Computed values

held-flat layered hexagonal Al0.75Sc0.25N with 6.25% O substituting on the anion sublattice and 2.08% charge-compensating vacancies on the cation sublattice (εxx = εyy = -2% referred to the wurtzite phase's (0001) plane, one SQS realization, Al35Sc12N45O3) was studied in r2SCAN+rVV10, where its effective coordination number (ECN) of O equals 2.2 and its mean bond length around O equals 1.801 Å. ZnO, layered hexagonal, buckling suppressed by constraint, cation-site dopants Na (25%) and Al (25%) (zero pressure, one Zn24Na12Al12O48 SQS) was studied in r2SCAN+rVV10, where its effective coordination number (ECN) of O equals 3.7 and its mean bond length around O equals 1.962 Å.